CaRuFeP2 (calcium ruthenium iron phosphide) [I-4m2] | HSE | density of states within about 0.2 eV of the Fermi level: 0.233 states/eV per atom
Ta3SnGe5 (tantalum tin germanide) [C2] | HISS+SOC | density of states within about 0.2 eV of the Fermi level: 0.294 states/eV per atom